Calculated properties

| Formula | System | Method | Remark | ETS(covered) − ETS(clean), both relative to the gas phase [eV] |
|---|---|---|---|---|
| the reaction H2O* → OH* + H* on Rh(111) precovered with 3.0 CH2CHCH2 per nm² | 1.01 nm² cell | optB88-vdW//rev-vdW-DF2 | the same calculation in rev-vdW-DF2 missed its lab check on clean surfaces' barriers; it binds differently on the clean surface | -0.05 |
| reaction PtCl2(CO)2* → PtCl2(CO)* + CO* on Si-terminated PtSi(011) (axes b < a < c) precovered with 5.7 I per nm² | periodic surface cell of 1.58 square nanometres | rev-vdW-DF2 | this method missed its lab check on clean surfaces' barriers; the surface itself rearranges; the layer rearranges into a higher form than its reference, and a lower one may exist; getting through the layer probably has a higher barrier; only an estimate, as no saddle converged; it binds differently on the clean surface; the clean surface's value is doubtful | 2.45 |
| H abstraction from adsorbed Mo((CH3)3CN)2(N(CH3)2)2, giving Mo((CH3)3CN)2(CH3NCH2)(N(CH3)2)* and H*, on Mo(110) at a CO precoverage of 9.1 nm⁻² | periodic surface cell of 1.75 square nanometres | rev-vdW-DF2 | this method missed its lab check on clean surfaces' barriers; it binds differently on the clean surface | 3.51 |
| decomposition of surface-bound CH3CH2OH to surface-bound CH3CHOH and H on Ru(0001) with 9.8 coadsorbed CO per nm² | periodic surface cell of 1.02 square nanometres | rev-vdW-DF2 | this method missed its lab check on clean surfaces' barriers; the barrier may be too high, as the path starts above the reactants' lowest state; it binds differently on the clean surface | 0.46 |
| the reaction Ir(cod)(Cp)* → Ir(Cp)* + cod* on Ir(111) precovered with 5.6 NH per nm² | 1.61 nm² cell, cod: 1,5-cyclooctadiene | r2SCAN+rVV10//rev-vdW-DF2 | the same calculation in rev-vdW-DF2 missed its lab check on clean surfaces' barriers; the layer has a lower arrangement that the search missed; the search may have missed a lower arrangement of the layer; DFT didn't follow the whole path; it binds differently on the clean surface; the clean surface's value is doubtful | 0.90 |
| surface reaction RhCl3* + H* → RhCl2* + HCl* on an Al/Rh-terminated RhAl(110) slab precovered with 11.9 H adatoms per nm² | periodic surface cell of 1.01 square nanometres | RPBE//rev-vdW-DF2 | the layer rearranges into a higher form than its reference, and a lower one may exist; the clean surface's value is doubtful | 1.58 |
| SiCl4* scission to SiCl3* + Cl* on Si-terminated Mo3Si (110) precovered by 7.4 Cl nm⁻² | periodic surface cell of 1.35 square nanometres | rev-vdW-DF2 | this method missed its lab check on clean surfaces' barriers; the layer rearranges into a higher form than its reference, and a lower one may exist; the clean surface's value is doubtful | 1.56 |
| SiHI2–H bond-breaking step SiH2I2* → SiHI2* + H* on Si-terminated TaSi2(10-12) with 7.9 CH3O nm⁻² preadsorbed | periodic surface cell of 1.53 square nanometres | r2SCAN+rVV10//rev-vdW-DF2 | the same calculation in rev-vdW-DF2 missed its lab check on clean surfaces' barriers; the layer has a lower arrangement that the search missed; the surface itself rearranges; counts from the reactant's rearranged layer; the top may be too high, as its layer is in a higher form than the reactant's; the search may have missed a lower arrangement of the layer; may include a further rebuilding of the surface; it binds differently on the clean surface; the clean surface's value is doubtful | 2.30 |
| Si2H6* → 2 SiH3* reaction on the mixed nickel/silicon-terminated NiSi(111) carrying 1.7 CH2CHCH2 nm⁻² | periodic surface cell of 1.16 square nanometres | RPBE//rev-vdW-DF2 | the saddle has no imaginary mode on a rigid slab; the surface itself rearranges; an earlier saddle may be higher; it binds differently on the clean surface | -0.34 |